Within DFT-r2SCAN, decohesion at a (001) layer of boron atoms substituting for silicon in moly disilicide (MoSi2) (space group I4/mmm, #139) (C11b structure, 2.44 B per nm² or 1 per 4 primitive cells of the plane, charge-neutral cell, cleaved between atomic planes 1.33 Å apart, Si-terminated on both sides) is found to have a rigid separation energy (at a rigid opening of 0.25 Å) of 0.405 J/m², a rigid separation energy (at a rigid opening of 0.45 Å) of 1.044 J/m², a rigid separation energy (at a rigid opening of 0.57 Å) of 1.466 J/m², a rigid separation energy (at a rigid opening of 0.65 Å) of 1.749 J/m², a rigid separation energy (at a rigid opening of 0.9 Å) of 2.588 J/m² and a rigid separation energy (at a rigid opening of 1.4 Å) of 3.828 J/m².